First-principles data

Crystal  Theory  Density [g/cm³]  Energy above competing phases [meV/atom]  Cohesive energy [eV/atom]  States at Fermi level [per eV per atom]
Heusler MnFe2Si  r2SCAN  7.49  85  4.49  0.58